Simulation summary

underdense amorphous InGaZnO$_{4}$ of density 4.75 g/cm³, Zn atom (bonded to 4 O at 1.95 to 2.00 Å), defect-free, quenched sample 5 by r²SCAN (remark: such values missed their lab check; a learned potential made the glass) => electric quadrupole interaction constant C_Q(⁶⁷Zn) 18.8 MHz, quadrupolar asymmetry parameter η$_{Q}$ 0.41
non-crystalline In–Ga–Zn oxide with [In]:[Ga]:[Zn] = 1:1:2, Zn atom (bonded to 5 O; 2.50 Å from the defect) at interstitial H (charge -1; as a hydroxyl; nearest metals Zn at 2.4 Å, Zn at 2.5 Å, In at 2.7 Å, Zn at 2.8 Å and Zn at 3.3 Å) by HSE06 on r2SCAN geometries (remark: such values missed their lab check; a learned potential made the glass; metals trap two of the electrons, and in HSE06 such forms are almost never as stable as charge +1; includes a lasting rearrangement of the glass) => electric quadrupole interaction constant C_Q(⁶⁷Zn) -33.7 MHz
non-crystalline In–Ga–Zn oxide with [In]:[Ga]:[Zn] = 1:3:6, Zn atom (bonded to 5 O; to 4 O without the defect; 2.51 Å from the defect) at interstitial H (charge +1; as a hydroxyl; nearest metals Zn at 2.4 Å, Zn at 2.5 Å, Zn at 2.6 Å, Zn at 2.8 Å and Zn at 2.9 Å) by HSE06 on r2SCAN geometries (remark: such values missed their lab check; a learned potential made the glass; includes a lasting rearrangement of the glass) => electric quadrupole interaction constant C_Q(⁶⁷Zn) 21.2 MHz
amorphous In-Ga-Zn oxide (In:Ga:Zn = 1:1:4), Zn atom (bonded to 5 O; to 4 O without the defect; 2.59 Å from the defect) at interstitial H (charge -1; as a hydroxyl; nearest metals Zn at 2.5 Å, In at 2.5 Å, Zn at 2.6 Å, Zn at 2.6 Å and In at 2.7 Å) by r²SCAN (remark: such values missed their lab check; a learned potential made the glass; it may ionize in a larger cell; metals trap two of the electrons, and in HSE06 such forms are almost never as stable as charge +1; includes a lasting rearrangement of the glass) => electric quadrupole interaction constant C_Q(⁶⁷Zn) 22.0 MHz, quadrupolar asymmetry parameter η$_{Q}$ 0.11
a-InZnO (In:Zn = 1:3), Zn atom (bonded to 4 O at 1.93 to 1.97 Å), defect-free, quenched sample 1 by r2SCAN with semicore states (remark: such values missed their lab check; a learned potential made the glass) => electric quadrupole interaction constant C_Q(⁶⁷Zn) -11.9 MHz
non-crystalline In–Ga–Zn oxide with [In]:[Ga]:[Zn] = 4:2:3, Zn atom (neighbours O at 1.93, 1.98, 2.17 and 2.37 Å; H at 1.70 Å; nearest metal Zn at 2.61 Å; 1.7 Å from the defect) at an O vacancy holding one H (charge +1; as H on metal; the missing O was bonded to 1 In, 1 Ga and 2 Zn; nearest metals Zn at 1.9 Å, Zn at 2.0 Å, Ga at 2.9 Å, Ga at 3.0 Å and In at 3.7 Å) by r²SCAN (remark: such values missed their lab check; a learned potential made the glass; includes a lasting rearrangement of the glass; the sign means little, as η is near 1) => electric quadrupole interaction constant C_Q(⁶⁷Zn) -17.8 MHz, quadrupolar asymmetry parameter η$_{Q}$ 0.96